compound; space group; case; functional; median phonon MFP for thermal transport [nm]; κ-weighted median phonon speed [km s⁻¹]; τ_median of heat-conducting phonons [ps]
Ta4AlC3; P63/mmc; at 300 K; r2SCAN; 110; 1.9; 48
stetindite (CeSiO₄); -; at a temperature of 600 K; r2SCAN; 16; 3.5; 4.5
CrMn₂CuO₆; P1, triclinic; at a temperature of 600 K; r²SCAN+U; 21; 3.8; 4.7
Ga5P3Se3; Pmm2; at 600 K; r2SCAN; 51; 2.3; 21
Mo₂InBi₃O₁₂; C2/c, monoclinic; at a temperature of 300 K; r2SCAN; 11; 1.8; 6.9
RbNa2AuO2; Pnnm; at 300 K; r2SCAN; 11; 1.7; 6.9
MgSrBaSi₂O₇; P2₁, monoclinic; at a temperature of 600 K; r2SCAN; 10; 2.8; 4.0
beta-MnB; -; at a temperature of 300 K; r2SCAN; 150; 4.7; 30
Ba₃Se₂S; P3̄m1, trigonal; at a temperature of 300 K; r²SCAN+rVV10; 32; 1.8; 17
BTe; R3̄m, rhombohedral; at a temperature of 600 K; r²SCAN+rVV10; 67; 2.4; 24
TiNaCsO₃; Cmcm, orthorhombic; at a temperature of 600 K; r2SCAN; 4.6; 2.8; 2.5
Fe₃MnO₅; Cmcm, orthorhombic; at a temperature of 600 K; r²SCAN+U; 5.4; 3.3; 1.5